DFT results

| Formula | Symmetry | Method | Colour CIELAB (L*) | Colour CIELAB (a*) | Colour CIELAB (b*) | Colour CIELAB (C*) |
|---|---|---|---|---|---|---|
| tetragonal Pd$_{6}$InGe | P4/mmm | DFT (r2SCAN) | 86 | 0.00 | 3 | 3 |
| hexagonal EuAu$_{5}$ | P6/mmm | DFT (r2SCAN) | 80 | 3 | 11 | 12 |
| monoclinic Ba$_{2}$La$_{3}$S$_{6}$ | C2/m | r2SCAN+rVV10 | 42 | 4 | -8 | 9 |
| CrRuIr2 | P4/mmm | DFT (r2SCAN) | 85 | -1 | -2 | 2 |
| LaYC3 | I213 | DFT (r2SCAN) | 71 | 15 | 21 | 26 |
| hexagonal Zr$_{4}$InGeC$_{2}$ | P$\bar{6}$m2 | DFT (r2SCAN) | 76 | -1 | 5 | 5 |
| tetragonal Sr$_{2}$Pt$_{3}$ZnGe$_{4}$ | P$\bar{4}$m2 | DFT (r2SCAN) | 78 | 5 | 2 | 5 |
| ZrCl3 | P63/mcm | r2SCAN+rVV10 | 61 | 1 | 44 | 44 |
| La2TcPt3Si4 | P-4m2 | DFT (r2SCAN) | 76 | 4 | 4 | 5 |
| monoclinic Ca$_{2}$HfZrP$_{4}$ | P2/m | DFT (r2SCAN) | 72 | -4 | 18 | 19 |
| tetragonal Y$_{2}$NiPtC | P4/mmm | DFT (r2SCAN) | 77 | -1 | 4 | 4 |
| tetragonal HoPt$_{2}$Si$_{2}$ | P4/nmm | DFT (r2SCAN) | 71 | 0.00 | 7 | 7 |
| orthorhombic SrZn$_{3}$ | Pmmn | DFT (r2SCAN) | 86 | -1 | 12 | 12 |
| tetragonal CaSc$_{4}$Rh$_{5}$ | P4/mmm | DFT (r2SCAN) | 76 | 1 | 26 | 26 |
| orthorhombic La$_{5}$CoAu$_{2}$ | Pbam | DFT (r2SCAN) | 82 | 0.00 | 4 | 4 |
| tetragonal SrLa$_{5}$ | P4/mmm | DFT (r2SCAN) | 84 | 1 | -2 | 2 |